Calculations on the (100) surface of BaAuAgGe2 [I-4m2] (4.6 Å film) with GGA-PBEsol yield an E_vac − EF of 3.4 eV. With vdW-DF-cx, we obtain for a (001)-oriented surface of MoSi2O6 [C2/c] (t_film = 4.9 Å) an E_vac − EF of 4.4 eV. With optB88-vdW, we obtain for a (100)-oriented surface of Nb3Ge2 [P4/mbm] (t_film = 3.4 Å) an E_vac − EF of 4.6 eV. With r²SCAN, we obtain for a (010)-oriented surface of W2Si [Fddd] (t_film = 8.4 Å) an E_vac − EF of 4.3 eV.